With PBE, we obtain for Tl2MgAs2 in R-3m, no. 166 (using the MgAl2As2 cell parameters) a mean nearest-neighbor separation of 2.649 angstrom and an average Tl-site bond length (4 nearest neighbors) of 2.679 angstrom.
With PBEsol, we obtain for zinc-blende AlP in F-43m (+2.25% shear strain between [110] and [001]) a mean nearest-neighbor separation of 2.362 angstrom, a minimum first-shell distance around P of 2.362 angstrom and a longest P bond length in the first coordination shell of 2.381 angstrom.
With PBEsol, we obtain for NiCoFe2 in P4/mmm, no. 123 (under +4.5% shear between [001] and [100]) a mean nearest-neighbor separation of 2.390 angstrom, a minimum first-shell distance around Ni of 2.377 angstrom and a longest Ni bond length in the first coordination shell of 2.885 angstrom.
Calculations on Mn2LiN2F2 in Cm, no. 8 ((001)-plane biaxial strain: +1%, cell clamped out of plane) with PBE (remark: not the ground state) yield a mean nearest-neighbor separation of 1.889 angstrom, a minimum first-shell distance around N of 1.789 angstrom and a longest N bond length in the first coordination shell of 2.134 angstrom.
With PBEsol, we obtain for Zn4MgCaAs4 in P2/m, no. 10 (under +0.75% shear between [100] and [010]) a mean nearest-neighbor separation of 2.563 angstrom, a minimum first-shell distance around As of 2.476 angstrom and a longest As bond length in the first coordination shell of 2.957 angstrom.
With r²SCAN, we obtain for Ga3SbN4 in Cm (on the lattice of Ga3AlN4) a mean nearest-neighbor separation of 1.913 angstrom and an average Sb-site bond length (4 nearest neighbors) of 2.141 angstrom.
With r²SCAN, we obtain for Re2BiCsO8 in P-3m1, no. 164 ((0001)-plane biaxial strain: +3%, cell clamped out of plane) a mean nearest-neighbor separation of 1.954 angstrom, a minimum first-shell distance around O of 1.742 angstrom and a longest O bond length in the first coordination shell of 1.794 angstrom.
With r²SCAN, we obtain for In2Al8P5Sb5 in Cm (+4.5% uniaxial strain along [010], other dimensions held) a mean nearest-neighbor separation of 2.494 angstrom, a minimum first-shell distance around In of 2.585 angstrom and a longest In bond length in the first coordination shell of 2.822 angstrom.
Calculations on a free-standing 2D crystal of FeBr2 (+1% in-plane biaxial strain) with PBEsol yield a mean nearest-neighbor separation of 2.580 angstrom, a thickness d from the bottommost to the topmost atom of 2.961 angstrom, a minimum first-shell distance around Fe of 2.580 angstrom and a longest Fe bond length in the first coordination shell of 2.580 angstrom.
Calculations on AuMn in Pm-3m, no. 221 (using the MnHg cell parameters) with PBE yield a mean nearest-neighbor separation of 2.866 angstrom and an average Au-site bond length (8 nearest neighbors) of 2.866 angstrom.
With r²SCAN, we obtain for hexagonal WC in P-6m2 (+1.2% shear strain between [1-100] and [11-20]) a mean nearest-neighbor separation of 2.195 angstrom, a minimum first-shell distance around W of 2.195 angstrom and a longest W bond length in the first coordination shell of 2.204 angstrom.
Calculations on Mo2TiWTe8 in Cm, no. 8 ((100)-plane biaxial strain: +1.5%, cell clamped out of plane) with rev-vdW-DF2 yield a mean nearest-neighbor separation of 2.750 angstrom, a minimum first-shell distance around W of 2.752 angstrom and a longest W bond length in the first coordination shell of 2.754 angstrom.
With PBE, we obtain for Ag3BO3 in R-3c, no. 167 ((0001)-plane biaxial strain: +1.5%, cell clamped out of plane) a mean nearest-neighbor separation of 1.729 angstrom, a minimum first-shell distance around Ag of 2.174 angstrom and a longest Ag bond length in the first coordination shell of 2.174 angstrom.
With r²SCAN, we obtain for Al4Br7 in R-3m, no. 166 (using the In4Br7 cell parameters) a mean nearest-neighbor separation of 2.562 angstrom and a mean distance between the Al site and its first-shell neighbors of 2.873 angstrom.
Calculations on Ga4As in P-43m, no. 215 (using the Ga4P cell parameters) with rev-vdW-DF2 yield a mean nearest-neighbor separation of 2.462 angstrom and an average As-site bond length (4 nearest neighbors) of 2.462 angstrom.
With PBE, we obtain for NbTaO5 in P2/m, no. 10 ((001)-plane biaxial strain: +2.25%, cell clamped out of plane) a mean nearest-neighbor separation of 1.867 angstrom, a minimum first-shell distance around O of 1.809 angstrom and a longest O bond length in the first coordination shell of 1.946 angstrom.
With PBE, we obtain for ZrSi5N8 in Pm, no. 6 (using the GeSi5N8 cell parameters) a mean nearest-neighbor separation of 1.728 angstrom and an average Zr-site bond length (4 nearest neighbors) of 1.958 angstrom.
Calculations on Pb2SnSSe2 in Immm (+1.5% uniaxial strain along [100], other dimensions held) with PBEsol yield a mean nearest-neighbor separation of 2.976 angstrom, a minimum first-shell distance around Se of 2.988 angstrom and a longest Se bond length in the first coordination shell of 3.088 angstrom.
With PBEsol, we obtain for Ge5SiN8 in R-3m, no. 166 ((0001)-plane biaxial strain: +3%, cell clamped out of plane) a mean nearest-neighbor separation of 1.945 angstrom, a minimum first-shell distance around Ge of 1.883 angstrom and a longest Ge bond length in the first coordination shell of 2.021 angstrom.
With PBEsol, we obtain for Sn2SeTe in R-3m, no. 166 (using the Ge2SeTe cell parameters) a mean nearest-neighbor separation of 2.829 angstrom and an average Sn-site bond length (6 nearest neighbors) of 2.865 angstrom.
Calculations on Ir4CuFeSe8 in F-43m, no. 216 (ε = +1% along [001], all other strain components zero) with PBE (remark: not the ground state) yield a mean nearest-neighbor separation of 2.477 angstrom, a minimum first-shell distance around Se of 2.458 angstrom and a longest Se bond length in the first coordination shell of 2.532 angstrom.
Calculations on Fe2AsSb in Amm2, no. 38 ((001)-plane biaxial strain: +3%, cell clamped out of plane) with PBEsol yield a mean nearest-neighbor separation of 2.455 angstrom, a minimum first-shell distance around As of 2.379 angstrom and a longest As bond length in the first coordination shell of 2.509 angstrom.
Calculations on Ga3ScO6 in Cm, no. 8 ((001)-plane biaxial strain: +3%, cell clamped out of plane) with r²SCAN yield a mean nearest-neighbor separation of 1.897 angstrom, a minimum first-shell distance around O of 1.827 angstrom and a longest O bond length in the first coordination shell of 2.088 angstrom.
With PBEsol, we obtain for HfZrCrN3 in I4mm (on the lattice of HfZrTiN3) a mean nearest-neighbor separation of 2.131 angstrom and an average Cr-site bond length (6 nearest neighbors) of 2.208 angstrom.
With r²SCAN, we obtain for Ge11C in P3m1, no. 156 ((0001)-plane biaxial strain: +1.6%, cell clamped out of plane) a mean nearest-neighbor separation of 2.362 angstrom, a minimum first-shell distance around C of 1.990 angstrom and a longest C bond length in the first coordination shell of 1.990 angstrom.
Calculations on Mo3NbTaTi in Cmm2, no. 35 (under +1.5% shear between [001] and [010]) with r²SCAN yield a mean nearest-neighbor separation of 2.723 angstrom, a minimum first-shell distance around Ta of 2.746 angstrom and a longest Ta bond length in the first coordination shell of 2.815 angstrom.
Calculations on a free-standing 2D crystal of SnTi3Se8 (+2% in-plane biaxial strain) with PBEsol yield a mean nearest-neighbor separation of 2.574 angstrom, a thickness d from the bottommost to the topmost atom of 3.051 angstrom, a minimum first-shell distance around Ti of 2.560 angstrom and a longest Ti bond length in the first coordination shell of 2.576 angstrom.
Calculations on NiAs-type NiTe in P63/mmc, no. 194 ((0001)-plane biaxial strain: -1.5%, cell clamped out of plane) with PBEsol yield a mean nearest-neighbor separation of 2.597 angstrom, a minimum first-shell distance around Te of 2.604 angstrom and a longest Te bond length in the first coordination shell of 2.604 angstrom.
With PBE, we obtain for Zr2W3N5 in R-3m (on the lattice of Zr2V3N5) a mean nearest-neighbor separation of 2.131 angstrom and an average W-site bond length (6 nearest neighbors) of 2.127 angstrom.
Calculations on NbSi2C3 in P3m1, no. 156 ((11-20)-plane biaxial strain: -3.6%, cell clamped out of plane) with r²SCAN yield a mean nearest-neighbor separation of 1.877 angstrom, a minimum first-shell distance around C of 1.833 angstrom and a longest C bond length in the first coordination shell of 2.099 angstrom.
Calculations on Mo2Ru2CP3 in P3m1 (+2.25% biaxial strain in the (0001) plane, other dimensions held) with r²SCAN yield a mean nearest-neighbor separation of 2.351 angstrom, a minimum first-shell distance around Ru of 2.316 angstrom and a longest Ru bond length in the first coordination shell of 2.395 angstrom.
With PBE, we obtain for ZrHfPb2O6 in P4/mmm, no. 123 (using the Ba2HfZrO6 cell parameters) a mean nearest-neighbor separation of 2.280 angstrom and an average Pb-site bond length (12 nearest neighbors) of 2.982 angstrom.